Task: estimate the PBEsol+D3(BJ) result for orthorhombic InAl2PSb2 (space group Imm2) (remark: doubtful: it includes the strain energy of another functional's geometry).
Answer: heat of formation -0.11 eV per atom

Q: What does HSE give for monoclinic Pd2NiPtSi2 (palladium nickel platinum silicide) (space group P21/m) (superlattice, 4/4 stacking)?
A: The theoretical bandgap energy is 0.00 eV.